DFT results

r²SCAN+D3(BJ)-ATM run on trigonal RbGeSbBr6 (#149), Rb_i^{0} center, supercell of 27 atoms (remark: doubtful: the cell's symmetry or starting geometry may have kept it from a lower structure) finished: largest atomic spin magnetic moment = 0.450 μB